First-principles data

| crystal | space group | system | method | remark | result |
|---|---|---|---|---|---|
| Hf2Nb3C2N3 | C2/m | - | r2SCAN+SOC | - | density of states within about 0.2 eV of the Fermi level 0.341 states/eV per atom |
| LaRh2Si2N | I4/mmm | - | DFT (PBEsol) | - | density of states within about 0.4 eV of the Fermi level 0.410 states/eV per atom |
| Ga4Rh3 | R-3m, No. 166 | Ir-for-Rh substitution (Ir_Rh) (14-fold site), substituted fraction x = 1/12 | HISS | - | density of states within about 0.4 eV of the Fermi level 0.331 states/eV per atom |
| Zn2Pd3Pt2 | C2/m, No. 12 | - | MACE-MPA-0 (machine-learned potential) | without LO-TO splitting | top optical phonon 179 cm-1 |
| InBr2 (001) | Pnna, No. 52 | 10.3 Å slab | r2SCAN meta-GGA | - | ionization energy 6.7 eV |
| GaZn2AgSe4 | I-42m, No. 121 | P-for-Se substitution (P_Se), substituted fraction x = 1/16 | r2SCAN+D4 | - | calculated widest gap near the Fermi level 1.223 eV; calculated gap between filled and empty levels 0.000 eV |
| NaCl-type CdS | - | Cr-for-Cd substitution (Cr_Cd), substituted fraction x = 1/27 | r2SCAN meta-GGA | doubtful | substitution energy -0.3 eV |
| InZn2Sr (11-20) | R3m, No. 160 | 6.6 Å slab | DFT (PBEsol) | doubtful | density of states within about 0.2 eV of the Fermi level 0.531 states/eV per atom |
| In3Pt2 | P-3m1, No. 164 | Pd-for-In substitution (Pd_In) (6-fold site), substituted fraction x = 1/18 | DFT (PBEsol) | - | lattice constant a 4.535 Å; lattice constant c 5.500 Å; mean distance from the doped site to its 6 nearest neighbours 2.836 Å; change in volume per atom -0.706 % |
| Zn7PtSr2 | P-4m2, No. 115 | neutral interstitial Xe atom (Xe_i), supercell of 30 atoms | r2SCAN+SOC | - | density of states within about 0.4 eV of the Fermi level 0.421 states/eV per atom |
| Zn3Zr2Hf (110) | P4/mmm, No. 123 | 11.6 Å slab | HSE06 hybrid DFT | - | calculated band gap 0.0 eV |
| Au2Yb | I4/mmm, No. 139 | Ta-for-Yb substitution (Ta_Yb), substituted fraction x = 1/9 | r2SCAN-L | - | density of states within about 0.4 eV of the Fermi level 0.349 states/eV per atom |